{"compound": "amorphous indium gallium zinc oxide with an atomic ratio of In:Ga:Zn = 1:2:1", "system": "Zn atom (bonded to 4 O; 3.40 Å from the defect) at an O vacancy (charge +2; the missing O was bonded to 3 Ga; nearest metals Ga at 2.5 Å, Ga at 2.7 Å, Ga at 3.3 Å, Zn at 3.3 Å and Zn at 3.4 Å)", "method": "LAK on r²SCAN geometries", "remark": "such values missed their lab check; a learned potential made the glass; includes a lasting rearrangement of the glass", "nuclear quadrupole coupling constant C_Q of ⁶⁷Zn [MHz]": -30.7}
{"compound": "amorphous indium gallium zinc oxide with an atomic ratio of In:Ga:Zn = 10:1:1", "system": "In atom (bonded to 6 O at 2.05 to 2.32 Å), quenched sample no. 1, free of defects", "method": "r²SCAN with semicore states", "remark": "such values missed their lab check, which had only other elements; a learned potential made the glass", "C_Q(¹¹⁵In) [MHz]": -188}
{"compound": "h-boron nitride", "system": "Cl at an interstitial site (Cl_i)", "method": "DFT-HSE06", "remark": "a lower state may be missing; the host's gap may be too narrow; this method missed its lab check", "(+/0) CTL above the VBM [eV]": 1.28, "(+/0) CTL below the CBM [eV]": 4.23, "(0/−) CTL above the VBM [eV]": 1.82, "(0/−) CTL below the CBM [eV]": 3.70}
{"compound": "oxygen vacancy near the a-SiO2/a-InGaZnO4 interface (model 2)", "system": "distance to interface 1 = 1.7 Å, in a-SiO2, Si coordination number 2, EF − E_VBM(a-InGaZnO4) = 0, μ from the O2 molecule", "method": "HISS", "remark": "one site in one model; not checked against measurements", "defect formation energy in charge state 0 [eV]": 6.24}
{"compound": "the gas-phase dissociative ionization e⁻ + WF2Cl → WF2⁺ + Cl + 2 e⁻", "method": "r²SCAN-D4//ωB97X-D3(BJ)", "remark": "not checked against measurements", "minimum energy thermochemically required for the reaction at 0 K [eV]": 12.57}
{"compound": "aqueous [Al(C5H7O2)2(H2O)2]⁺ ion", "system": "octahedral, singlet, ligand bound by 4 carbonyl O; ligand, in any protonation state: acetylacetonate", "method": "B3LYP-D4/C-PCM with 12 explicit outer waters", "remark": "a structure keeps a stray imaginary mode", "mean bond length from Al to the ligand's carbonyl O [Å]": 1.882, "mean bond length ⟨Al–Ow⟩ [Å]": 1.927, "number of solute–H···OH₂ hydrogen bonds to the outer waters": 4, "number of hydrogen bonds donated to the solute by outer-shell water molecules": 3}
{"compound": "thermal ALD recipe for IrSi (pulse order: CpIr(ethylene)2, SiH2Cl2) on IrSi(011) with Si surface termination (b < a < c cell)", "system": "doses: 10 Pa for 2 s then 100 Pa for 10 s, with 5 s purges", "method": "a mean-field microkinetic model on rev-vdW-DF2 (worse than guessing on published processes)", "remark": "this model missed its lab check; growth from the precursor alone may be false; the model has no sink for the precursor's carbon, so any that stays limits growth; some by-products' volatility is assumed; self-limited growth, off the film's composition; the amount may depend on the film's assumed reach", "net Ir gain per ALD cycle at a substrate temperature of 400 °C [atoms/nm²]": 5.7, "net Si gain per ALD cycle at a substrate temperature of 400 °C [atoms/nm²]": 8.3}
{"compound": "Ge(111):H (one H per top Ge atom) after 0.8 nm⁻² of the H is displaced by I", "system": "in-plane supercell area: 1.25 nm2", "method": "r²SCAN+rVV10", "remark": "this method missed its lab check on level shifts", "Ev of the slab relative to E_vac [eV]": -4.80, "conduction band edge position of the slab vs. vacuum [eV]": -4.00}
{"compound": "gas-phase reaction Zr(NEt2)(OMe)3 → Zr(OMe)3 + NEt2", "method": "ωB97M-V//PBE0-D3(BJ)", "remark": "not checked against measurements", "bond dissociation enthalpy at 298 K [kJ mol⁻¹]": 351.5, "reaction Gibbs free energy at 298 K and 1 bar [kJ mol⁻¹]": 293, "reaction Gibbs free energy at 500 K and 1 bar [kJ mol⁻¹]": 251, "reaction Gibbs free energy at 700 K and 1 bar [kJ mol⁻¹]": 209}
{"compound": "CH2OH* on Ru(0001) at an EtCp precoverage of 1.9 nm⁻²", "system": "periodic surface cell of 1.59 square nanometres", "method": "optB88-vdW//rev-vdW-DF2", "remark": "the same calculation in rev-vdW-DF2 missed its lab check on clean surfaces", "E_form (ref. CH4(g), H2O(g), H2(g)) [eV]": 0.96}
{"compound": "brookite TiO2 with 4 La for Ti and 2 O vacancies in 8 formula units", "system": "lowest arrangement found, stress-free", "method": "DFT-PBEsol", "remark": "the same calculation in r2SCAN+rVV10 missed its lab check; the rutile cell is probably only metastable; the rutile cell is partly reconstructed; the brookite cell is probably only metastable; the brookite cell is partly reconstructed; these methods wrongly put other TiO2 phases below rutile; the brookite cell's phonons weren't tested", "E − E_rutile [meV per formula unit]": -89.0}
{"compound": "YZnSn", "space_group": "P63/mmc", "system": "cell and coordinates from the r²SCAN meta-GGA", "method": "r²SCAN + spin-orbit coupling + Boltzmann transport with a constant mean free path", "remark": "not checked against measurements", "transverse ordinary magnetoresistance Δρ/ρ0 (three-axis mean, B × mean free path = 100 T·nm) [%]": 2.8, "transverse ordinary magnetoresistance Δρ/ρ0 (three-axis mean, B × mean free path = 1000 T·nm) [%]": 61, "three-axis-averaged longitudinal orbital magnetoresistance at Bλ = 100 T·nm [%]": 0.37, "three-axis-averaged longitudinal orbital magnetoresistance at Bλ = 1000 T·nm [%]": 4.4}